Formula	Space group	Case	Functional	Remark	Result
Bi	Pnma	initial structure: Pnma	PBEsol+D3(BJ)	doubtful: the k-mesh, or the interpolation on it, may be too coarse	DOS near E<sub>F</sub> (about ±0.2 eV) 0.447 states/eV per atom; ⟨v<sub>F</sub>⟩ 6.080 10⁵ m/s
BaZnIn	C2/m	-	DFT-PBEsol	-	DOS near E<sub>F</sub> (about ±0.2 eV) 0.776 states/eV per atom